WTiO4 (space group Cmmm), +3% biaxial strain in the (010) plane, other dimensions held by MACE-MPA-0 (machine-learned potential) (remark: doubtful: it relaxed to a cell whose proportions differ from the given one's by over 8%) → E(ε) − E(0) 28.73 meV atom⁻¹, average in-plane stress (tensile positive) 12.52 GPa
rhombohedral elemental antimony, ε_biax = +2.4% in the (0001) plane by PBE+D3 → E(ε) − E(0) 10.98 meV atom⁻¹, average in-plane stress (tensile positive) 2.267 GPa
tetragonal Ba2 O6 Ti1 Zr1 (space group P4/mmm, tetragonal), uniaxially strained by +1.5% along [110] by revTPSS → E(ε) − E(0) 2.227 meV atom⁻¹, axial stress under uniaxial loading (tensile positive) 3.723 GPa
trigonal Al1 As3 Ga3 Sb1 (space group P3m1, trigonal), ε_biax = -1.2% in the (10-10) plane by PET-OMat-S (machine-learned potential) → E(ε) − E(0) 2.623 meV atom⁻¹, average in-plane stress (tensile positive) -1.417 GPa